Computed values

amorphous InGaZnO4 of low density (4.75 g/cm³), O atom (bonded to 2 In and 1 Ga; 3.07 Å from the defect) at interstitial H (charge -1; as a hydroxyl; nearest metals In at 2.5 Å, Zn at 2.5 Å, In at 2.8 Å, Ga at 2.9 Å and In at 3.0 Å)
functional: HSE06 on r²SCAN geometries
remark: such values missed their lab check; a learned potential made the glass; metals trap two of the electrons, and in HSE06 such forms are almost never as stable as charge +1
C_Q (e²qQ/h) of ¹⁷O: 6.41 MHz

aluminium (Al) (space group No. 225), complex of substitutional Si_Al with off-centre F_Al, 3.27 Å pair in a 108-site cell, parent sites 3.99 Å apart, 2 host atoms common to both first shells, F–Al coordination number 3
functional: DFT (r2SCAN)
remark: this method missed its lab check on indium's pairs in Cu and Ag; may include binding to the vacancy beside F
pair binding energy (positive when binding is favorable): 0.005 eV

w-AlN:Lu with Lu at 33.3% of cation sites, (0001)-oriented film at +1% biaxial strain, single Al32Lu16N48 special quasirandom structure
functional: DFT (PBEsol)
remark: not checked against measurements
open-circuit longitudinal sound velocity along the c axis: 6.33 km/s

amorphous In-Ga-Zn oxide (In:Ga:Zn = 4:2:3), O atom (bonded to 1 Ga and 3 Zn; 2.63 Å from the defect) at an O vacancy (charge 0; the missing O was bonded to 2 In and 2 Zn; nearest metals In at 1.7 Å, In at 2.2 Å, Zn at 2.2 Å, Zn at 2.6 Å and In at 3.4 Å)
functional: LAK on r²SCAN geometries
remark: such values missed their lab check; a learned potential made the glass
C_Q (e²qQ/h) of ¹⁷O: 1.57 MHz

bare Mo(110) slab, reaction Mo(C6H6)2 → C12H11Mo* + H* (by C-H scission) at a full inhibitor layer of acetic acid (bound by AcOH → C2H3O* + O* + ½ H2; 3.9 per nm²), 10 Pa gas pressure, 1.54 nm² cell
functional: transition-state theory on rev-vdW-DF2//r²SCAN+rVV10
remark: not checked against measurements; a structure isn't fully relaxed; assumes that the H is carried off; the top may be a constrained point on the way into the layer; with estimated vibrations
log10 of the net turnover frequency in s⁻¹ at 150 °C, neglecting competing reactions: -16.6
log10 of the net turnover frequency in s⁻¹ at 250 °C, neglecting competing reactions: -13.6
log10 of the net turnover frequency in s⁻¹ at 350 °C, neglecting competing reactions: -11.5

bond scission in a free B(CF3) molecule yielding B and CF3
functional: B2GP-PLYP-D3(BJ)//ωB97X-D3(BJ)
remark: not checked against measurements
dissociation energy at 0 K: 3.22 eV

gaseous RuOCl4⁻, doublet, anion of: tetrachlorooxoruthenium
functional: ωB97X-D3(BJ)
minimum Hirshfeld atomic spin population ρ_s(Cl): -0.01
highest chlorine atomic spin population (Hirshfeld): 0.03

(101)-oriented α-cristobalite SiO2 with a single-silanol surface concentration of 4.9 × 10¹⁴ cm⁻², O atom (in C4H12NOSi; bonded to H and Si; accepting an H bond from O, donating an H bond to O) of the adsorbed product of the step O-SiH2(NEt2)* + N2O → O-SiH(NEt2)(OH)* + N2 (earlier: SiH2(NEt2)2 binds at O-H and loses NEt2 as HNEt2), surface concentration Γ = 0.61 nm⁻²
functional: r²SCAN ΔSCF on r²SCAN+rVV10 geometries
remark: its lab check passed, but had no case like this; the product may have lower forms
O 1s XPS binding energy referred to the vacuum level of the surface before adsorption and calibrated to a single measured peak: 538.22 eV
ΔE_B(O 1s) relative to the substrate line: 0.24 eV
initial-state contribution to the O 1s core-level shift relative to the substrate peak: -0.03 eV
final-state component of the O 1s CLS (referenced to the substrate line): 0.27 eV

Sc3OsC4 (space group No. 71), r2SCAN-relaxed structure, a < b < c
functional: HSE06 + Boltzmann transport with a constant mean free path
remark: not checked against measurements
three-axis average of the transverse orbital MR at a field-mean free path product of 100 T nm: 0.48 %
three-axis average of the transverse orbital MR at a field-mean free path product of 1000 T nm: 28 %
orbital Δρ_∥/ρ_0 averaged over three axes at Bℓ = 100 T·nm: 0.076 %
orbital Δρ_∥/ρ_0 averaged over three axes at Bℓ = 1000 T·nm: 4.3 %

cobalt monoaluminide (CoAl) (space group No. 221), substrate-free layer, 1.27 nm thick, parallel to the (100) plane, 9 atomic layers, symmetric Al termination
functional: RPBE on rescaled PBEsol geometries
maximum atomic magnetic moment: 0.61 μB
algebraically smallest magnetic moment on any atom (largest moment defined as positive): -0.01 μB
net total of the atom-resolved magnetic moments (9-atom cell): 1.54 μB

substitutional C on the O site in a W(110)/monoclinic HfO2(010)/W(110) stack with 5.6 excess O atoms per nm², interface 1, 1.5 Å from the electrode's outermost plane, site bonded to 2 Hf and 2 W, 9.4×10¹³ /cm²
functional: hybrid DFT (HSE06)
remark: one site in one model; only its sign was checked against measurements
electron injection barrier shift (positive = EWF increase): 0.11 eV

elemental ruthenium (Ru) (space group No. 194), substrate-free layer, 1.22 nm thick, parallel to the (11-20) plane, 9 ML, T = 300 K, I ∥ [0001]
functional: DFT (r2SCAN)
remark: not checked against measurements; magnetic here, unlike the bulk, perhaps spuriously; functionals differ widely on its moments
ballistic conductance divided by width (G_b/W): 17.3 G₀/nm
ballistic electrical conductance divided by cross-section area: 1.10 ×10¹⁵ S/m²
conductance per unit cross section relative to bulk in the ballistic limit: 0.655
bulk-normalized conductivity (CRTA, same τ as bulk): 0.367
G↑/(G↑ + G↓) in the ballistic limit (↑ = majority spin): 52 %

gaseous SnH2(OMe)⁻, singlet, anion of: dihydrido(methoxo)tin
functional: ωB97X-D3(BJ)
charge on the Sn atom from Hirshfeld population analysis (HPA): -0.14 e
Hirshfeld charge on each terminal H atom bonded to the central Sn: -0.19 e
total Hirshfeld charge of the OCH₃ ligand: -0.47 e

tetragonal P42/nmc Hf0.5Zr0.5O2 with Yb substituting 18.8% of the cation sites and charge-compensating vacancies on 4.69% of the O sites, unstressed, disorder represented by a single Hf13Zr13Yb6O61 quasirandom cell
functional: r²SCAN+rVV10
remark: nearer to cubic than to tetragonal
average Z*_Born(Yb): 3.90 e
average Z*_Born(Hf): 5.19 e
average Z*_Born(Zr): 5.33 e
average Z*_Born(O): -2.63 e

wurtzite gallium mononitride (space group No. 186), Ga-on-N antisite (Ga_N), charge 0, spin 1, about C3v symmetry, nucleus: N with 4 Ga at 1.92 to 1.97 Å, 3.39 Å from the atom with the most spin, mean of 3 alike
functional: hybrid DFT (HSE06)
nitrogen-14 hyperfine interaction tensor eigenvalue closest to zero: 2.05 MHz
¹⁴N HFC principal value A_ii (second largest in magnitude): 2.12 MHz
¹⁴N HFC tensor principal value of greatest magnitude: 4.87 MHz
part of the ¹⁴N hyperfine constant a_iso due to core-electron spin polarization: -0.77 MHz

dissociative ionization of gaseous CoS by electron impact to form Co⁺ + S + 2 e⁻
functional: B2GP-PLYP-D3(BJ)//ωB97X-D3(BJ)
remark: not checked against measurements
thermodynamic threshold energy at 0 K: 10.50 eV

F segregated to the coincidence interface between Rh(111) and N-terminated wurtzite AlN(000-1), one impurity atom per 0.75 nm², near-coincidence match of 4:3 surface cells, in-plane rotation 30°, misfit accommodated by straining AlN -0.1% and -0.1%
functional: RPBE
remark: the same calculation in r2SCAN missed its lab check; an idealized interface, with no sites tried inside the AlN; a lower, rearranged form isn't counted; a lower, rearranged form on a fracture surface isn't counted; includes a transfer of charge that parted faces wouldn't have
free-surface minus interface segregation energy per solute atom (Rice-Wang, negative = embrittling), with the solute on the AlN fracture surface: -1.96 eV

zinc-blende CdS (space group F-43m), Sb on S's site
functional: DD-RSH-CAM
remark: this method missed its lab check
charge-state transition level (3+/1+) referenced to the VBM: 0.82 eV
charge-state transition level (3+/1+) under the CBM: 1.86 eV
charge-state transition level (1+/0) referenced to the VBM: 1.20 eV
charge-state transition level (1+/0) under the CBM: 1.48 eV
charge-state transition level (0/1-) referenced to the VBM: 1.66 eV
charge-state transition level (0/1-) under the CBM: 1.02 eV

H abstraction from SiH4* forming SiH3* and H* on Rh(111) functionalized with 1.3 acac per nm², 1.57 nm² cell, acac: acetylacetonate
functional: harmonic transition-state theory on r²SCAN+rVV10//rev-vdW-DF2
remark: the same calculation in rev-vdW-DF2 missed its lab check on clean surfaces' barriers; a bond is so stretched that an adsorbate may be little more than its pieces; an adsorbed state may be short-lived; the path may rise further; only an estimate, as no saddle converged; the slab's lower magnetic state isn't used; further bonds break past the saddle
log10 k_b (s⁻¹ per site, unit coverages) at 300 °C: -13.4

bare (001) surface of C54-TiSi2, surface Si atom (bonded to 2 Si and 3 Ti, and to C of the adsorbate; 0.3 Å above the adsorbate-free surface's top heavy atom) beside reacted GaEt3 (split into C4H10Ga (on Si and Ti) and C2H5 (on Si and Ti)), surface concentration Γ = 0.64 nm⁻²
functional: r²SCAN on r²SCAN+rVV10 geometries
remark: the thin slab distorts; the surface is metastable, as it has a lower form; other products may be lower
Bader atomic charge q(Si) in the electronic ground state: 0.21 e
final-state Bader charge of Si, including the core-hole charge: -0.62 e

conversion of adsorbed NH3 and adsorbed oxygen into adsorbed NH2 and adsorbed OH on Al/Sc-terminated Al3Sc(111)
functional: r²SCAN+rVV10//rev-vdW-DF2
remark: not checked against measurements
ΔE of reaction with adsorbates at infinite separation: 0.66 eV

gaseous AlMe(OH)⁺, singlet, cation of: hydroxo(methyl)aluminium
functional: ωB97X-D3(BJ)
charge on the Al atom from Hirshfeld population analysis (HPA): 1.04 e
Hirshfeld charge of the methyl ligand: 0.07 e
Hirshfeld charge of the hydroxo ligand: -0.11 e

gas-phase reaction GeCl3(NHEt) → GeHCl3 + HN=CHMe
functional: transition-state theory on ωB97M-V//PBE0-D3(BJ)
remark: not checked against measurements
log10 of the high-pressure-limit rate constant in s⁻¹ at 200 °C: -18.5
log10 of the high-pressure-limit rate constant in s⁻¹ at 300 °C: -13.0
log10 of the high-pressure-limit rate constant in s⁻¹ at 400 °C: -9.1

corundum (aluminum(III) oxide), Ti at an interstitial site (Ti_i), chemical potentials referenced to the elemental phases
functional: rev-vdW-DF2 with HSE06 band edges
remark: a lower state may be missing; the guest may have taken a host atom's site; an unsure finite-size correction; not checked against measurements
formation energy with the Fermi level at midgap: 4.62 eV
stable charge state q at midgap E_F: 3 e

beta-Ga2O3 (space group C2/m), He migration by the interstitial mechanism, path: the lowest for long-range travel along one line, charge 0
functional: hybrid DFT (HSE06)
remark: not checked against measurements
migration energy ΔE_m: 0.57 eV
activation volume for migration (positive when the barrier increases with pressure): 2.1 Å3
slope of migration energy vs. tensile biaxial strain in the (001) plane: -41 meV/%
strain derivative of the migration barrier for uniaxial stress along [100] (tensile strain positive): -18 meV/%

Li-P co-doped wurtzite AlN with 4.17% Li and 4.17% P on the cation sites, unstressed, disorder represented by a single Al44Li2P2N48 quasirandom cell
functional: DFT (r2SCAN)
remark: not checked against measurements
cell length a: 3.102 Å
unit-cell edge c: 4.972 Å

titanium(III) nitride (TiN) (space group No. 225), pulled along [111] under a steady isostatic pressure of 8 GPa, otherwise free to deform, stress and strain zeroed after pressurization
functional: RPBE
remark: not checked against measurements; in r2SCAN an instability sets in before the peak
ideal tensile strength (first maximum of the true stress): 107.5 GPa
engineering tensile strain at peak stress: 42.5 %

rutile TiO2 with 1 Al for Ti and 1 F for O in 8 formula units, lowest arrangement found, (001) film at 0% biaxial strain, space group Cm
functional: r²SCAN+rVV10
remark: not checked against measurements
mean aluminum–ligand distance: 1.902 Å
shortest Al–ligand distance: 1.882 Å
effective coordination number (ECoN) of Al: 6
max. Al displacement from ideal site: 0.03 Å
mean titanium–ligand distance: 1.940 Å
shortest Ti–ligand distance: 1.793 Å

amorphous TiO2 with 4.1 OH per nm², reaction C4H9S* + H* → BuSH at a full inhibitor layer of butanethiol (bound by BuSH + OH* → C4H9S* + H2O; 2.7 per nm²), 1.46 nm² cell
functional: rev-vdW-DF2//r²SCAN+rVV10
remark: r2SCAN+rVV10 missed its lab check on layers' densities and losses; a higher saddle may lie on the way; one patch of a glass that a learned potential made; the reference surface relaxed to a lower form
activation energy barrier: 0.78 eV

gaseous GaMe3(SMe2)
functional: PBE0-D3(BJ)
Ga-C bond length (central atom to ligand): 1.978 Å
Ga-S bond length (central atom to ligand): 2.568 Å
IAO net atomic charge on the central gallium atom: 0.75 e
Bader charge of the central Ga atom: 1.31 e

B1 hafnium(III) nitride, r2SCAN-relaxed structure
functional: r²SCAN + Boltzmann transport with a constant mean free path
remark: not checked against measurements
three-axis average of the transverse orbital MR at a field-mean free path product of 100 T nm: 0.51 %
three-axis average of the transverse orbital MR at a field-mean free path product of 1000 T nm: 8.4 %
orbital Δρ_∥/ρ_0 averaged over three axes at Bℓ = 100 T·nm: 0.29 %
orbital Δρ_∥/ρ_0 averaged over three axes at Bℓ = 1000 T·nm: 2.8 %

m-hafnium(IV) oxide, N at an interstitial site complexed with N at an interstitial site (N_i–N_i), charge -1, spin 1/2, about Ci symmetry, nucleus: O with 4 Hf at 2.13 to 2.35 Å, 2.57 Å from the atom with the most spin, mean of 2 alike
functional: r²SCAN on HSE06 geometries
¹⁷O quadrupolar coupling constant C_Q: 0.54 MHz
integrated spin magnetization in the atom's Voronoi volume: 0.002 electrons